Calculated properties

Within PET-OMat-S+D3(BJ) (machine-learned potential), Cd8ZnHg3S2Se10 (space group P1) is found to have a Voigt–Reuss–Hill shear modulus of 14.52 GPa, a VRH Young's modulus of 39.79 GPa, a highest Gamma-point phonon wavenumber of the calculated cell of 271.6 cm-1, a formation energy referenced to the Cm phases of Cd4Hg2SSe5 and Cd4Zn2SSe5 of -0.542 meV per atom, a ν_VRH of 0.370 and a longitudinal wave velocity of the polycrystalline aggregate of 3.415 km s⁻¹.
Within PBEsol, Hg4SeTe2S (space group Pm) (remark: doubtful) is found to have a Voigt–Reuss–Hill shear modulus of 14.34 GPa, a VRH Young's modulus of 39.06 GPa, a ν_VRH of 0.362, a longitudinal wave velocity of the polycrystalline aggregate of 2.893 km s⁻¹, a transverse sound velocity vt of the polycrystalline aggregate of 1.347 km s⁻¹ and a ΘD (elastic) of 144.2 K.
CuZnSe2 (space group R3m) was studied in SevenNet-0 (machine-learned potential), where its Voigt–Reuss–Hill shear modulus equals 12.49 GPa, its VRH Young's modulus equals 35.06 GPa, its elastic stiffness constant C11 equals 83.13 GPa, its elastic stiffness constant C12 equals 52.87 GPa, its elastic stiffness constant C13 equals 46.25 GPa and its elastic stiffness constant C33 equals 85.71 GPa.
Within PET-MAD-S 1.6 (machine-learned potential), ordered Cu3Sn0.5Si0.25Ge0.25 (space group Fmm2) is found to have a Voigt–Reuss–Hill shear modulus of 43.39 GPa, a VRH Young's modulus of 116.2 GPa, a highest Gamma-point phonon wavenumber of the calculated cell of 275.0 cm-1, a formation energy referenced to the Pmm2 phases of Cu6SnGe and Cu6SnSi of 0.121 meV per atom, a ν_VRH of 0.339 and a longitudinal wave velocity of the polycrystalline aggregate of 4.504 km s⁻¹.